Crystal & Symmetry & Case & Theory & Remark & Result & expt. \\
\hline
cubic H6Rb3Rh & Fm-3m, no. 225 & -2.4% uniaxial strain along [110], other dimensions held & DFT-PBEsol & - & lowest optical phonon frequency at Γ (imaginary shown as negative) 77.76 cm-1; average high-frequency dielectric constant 3.595; zero-frequency electronic refractive index (directional average) 1.896 & - \\
monoclinic CN4Na4Si & C2/m, no. 12 & - & DFT-r2SCAN & - & lowest optical phonon frequency at Γ (imaginary shown as negative) 109.0 cm-1; average high-frequency dielectric constant 3.122; zero-frequency electronic refractive index (directional average) 1.767 & - \\
CaF2 & Fm-3m & - & r²SCAN+D4 & - & lowest optical phonon frequency at Γ (imaginary shown as negative) 265.6 cm-1; average high-frequency dielectric constant 2.196; zero-frequency electronic refractive index (directional average) 1.482; extraordinary minus ordinary refractive index 0.000 & electronic permittivity = 2.05, refractive index = 1.434 (fluorite, visible light); CaF2 (Fm-3m): size of the birefringence = 0.0025 (evaporated film, from columnar microstructure, optic axis normal to film) \\
monoclinic MoNb3W2 & P2/m, no. 10 & +2.25% uniaxial strain along [001] & DFT-r2SCAN & - & lowest optical phonon frequency at Γ (imaginary shown as negative) 104.3 cm-1 & - \\
tetragonal AsGeNi6 & P4/mmm, no. 123 & - & PET-OMat-S (machine-learned potential) & - & lowest optical phonon frequency at Γ (imaginary shown as negative) 118.7 cm-1 & - \\
monoclinic AsBiLu2O8 & C2, no. 5 & +1.2% biaxial strain in the (001) plane & DFT-r2SCAN & doubtful: the cells may differ in a second way, such as a distortion that only some of them made, so their differences needn't come from the stated change & lowest optical phonon frequency at Γ (imaginary shown as negative) 70.36 cm-1; average high-frequency dielectric constant 4.609 & - \\
orthorhombic FH2Li3 & Immm, no. 71 & - & PBE0-1/3+SOC & - & lowest optical phonon frequency at Γ (imaginary shown as negative) 275.1 cm-1 & - \\
tetragonal O4SbSc & I4_1/a, no. 88 & - & DFT-r2SCAN & - & lowest optical phonon frequency at Γ (imaginary shown as negative) -94.85 cm-1 & - \\
tetragonal AlGaIn2Sb4 & P-4m2, no. 115 & - & DFT-r2SCAN & - & lowest optical phonon frequency at Γ (imaginary shown as negative) 41.20 cm-1; mean κ_lat (T = 300 K) 14.85 W/(m K); in-plane (⊥ c) lattice thermal conductivity at 300 K 15.96 W/(m K); κ_L,c(300 K) 12.62 W/(m K); Tr(κ_L)/3 at 300 K with zero isotopic mass variance 14.98 W/(m K) & - \\
YFe2P2 & I4/mmm & - & DFT-r2SCAN & - & lowest optical phonon frequency at Γ (imaginary shown as negative) 165.4 cm-1 & - \\
pyrophyllite dehydroxylate (Al2O11Si4) & - & -1.5% uniaxial strain along [010] & r²SCAN+D3(BJ) & - & lowest optical phonon frequency at Γ (imaginary shown as negative) 62.36 cm-1 & - \\
trigonal As2EuMg2 & P-3m1, no. 164 & -1.5% biaxial strain in the (0001) plane, other dimensions held & DFT-r2SCAN & - & lowest optical phonon frequency at Γ (imaginary shown as negative) 103.0 cm-1 & - \\
orthorhombic CuPd3 & Pmmm, no. 47 & - & PET-OMAD-S (machine-learned potential) & - & lowest optical phonon frequency at Γ (imaginary shown as negative) 92.83 cm-1 & - \\
YPd2Sn & Fm-3m & - & DFT (LDA) & - & lowest optical phonon frequency at Γ (imaginary shown as negative) 67.96 cm-1 & - \\
tetragonal Ba10EuLa & I4/mmm, no. 139 & - & DFT-PBEsol & - & lowest optical phonon frequency at Γ (imaginary shown as negative) 27.02 cm-1 & - \\
orthorhombic FGeLaN2 & Cmcm, no. 63 & -0.8% uniaxial strain along [100] & DFT-PBEsol & - & lowest optical phonon frequency at Γ (imaginary shown as negative) -33.15 cm-1 & - \\